Compound	Symmetry	Case	Method	Remark	Result
CsTiF5	Pnma, No. 62	-	r²SCAN	-	net magnetization 0.0 μB per atom
EuBe2(BO3)2	P-1, No. 2	-	r²SCAN	the magnetic order is undecided	maximum magnetic moment on an individual atom 6.79 μB; magnetisation μ_0M 0.72 T; magnetic energy difference ΔE = E_other − E_FM (lowest-energy other order) 0.0 meV per magnetic atom
Ni3SnSi2	Cmc21	-	PBE	-	crystallographic density D_x 6.85 g/cm^3; energy relative to the most stable decomposition products 51 meV per atom; cohesive energy per atom 4.82 eV per atom; total DOS at the Fermi energy 0.32 per eV per atom
IrSbTe	Pmn21, No. 31	no spin	r2SCAN+rVV10	-	volume per atom 23 Å^3/atom